Task: estimate the revTPSS result for In3GaTe4 (space group Pmmm).
Answer: calculated band-gap energy 0.00 eV

Task: estimate the PBEsol+SOC result for 4H-Ag (space group P63/mmc) (+1% uniaxial strain along [11-20]).
Answer: average DOS within approximately ±0.2 eV of the Fermi level 0.279 states/eV per atom and avg. Fermi velocity v<sub>F</sub> 13.47 10⁵ m/s

Task: estimate the HSE06 result for tetragonal Ti<sub>8</sub>Sn (space group I4/mmm).
Answer: calculated band-gap energy 0.00 eV

Task: estimate the HSE06 result for triclinic Al<sub>5</sub>GaN<sub>5</sub>As (space group P1).
Answer: lattice parameter a 4.609 Å, b 5.592 Å, length of lattice vector c 6.503 Å, mass density 3.990 g/cm3, mean nearest-neighbor separation 1.942 Å and shortest N–neighbor distance in the first coordination shell 1.889 Å

Q: What does r²SCAN give for cubic Ti<sub>6</sub>Ga<sub>2</sub>Se (space group Fm-3m) (remark: doubtful: the gap is so narrow that the bands may be inverted)?
A: The CBM effective mass is 1.01 mₑ.

Q: What does r²SCAN give for TlGaTe2 (space group I4/mcm)?
A: The shear modulus (VRH average) is 14.37 GPa, the Young's modulus (Voigt–Reuss–Hill average) is 36.23 GPa, the elastic constant C<sub>11</sub> is 37.33 GPa, the elastic constant C<sub>12</sub> is 17.59 GPa and the elastic constant C<sub>13</sub> is 13.82 GPa.

Task: estimate the MACE-MPA-0 (machine-learned potential) result for hexagonal Mg<sub>6</sub>MnAs<sub>2</sub> (space group P-62c) (remark: not the ground state).
Answer: compression modulus 48 GPa

Q: What does HSE06 give for orthorhombic Ag<sub>2</sub>HgGeS<sub>2</sub>Se<sub>2</sub> (space group Fmm2)?
A: The mass density is 5.904 g/cm3, the mean nearest-neighbor separation is 2.398 Å, the lattice parameter a is 8.062 Å, the b is 8.268 Å, the length of lattice vector c is 12.00 Å and the average nearest-neighbor distance at the 4-coordinate Hg site is 2.651 Å.

Task: estimate the PBEsol+U result for GdNiSi (space group I41md).
Answer: average DOS within approximately ±0.2 eV of the Fermi level 0.725 states/eV per atom, spin polarization near E<sub>F</sub> 7.26 % and highest spin moment of any atom 6.934 Bohr magnetons

Q: What does GGA-PBEsol give for hexagonal CaPd<sub>3</sub>Si<sub>2</sub> (space group P6/mmm)?
A: The lowest Γ-point phonon frequency excluding acoustic modes (imaginary reported as negative) is 64.08 cm-1.

Task: estimate the LDA result for Ti2CoPt2CuAl2 (space group P-4m2) (remark: not the ground state).
Answer: net magnetic moment μ 0.18 μB per atom

Task: estimate the WC result for trigonal CSe<sub>2</sub> (space group P-3m1).
Answer: average DOS within approximately ±0.2 eV of the Fermi level 0.582 states/eV per atom and avg. Fermi velocity v<sub>F</sub> 5.997 10⁵ m/s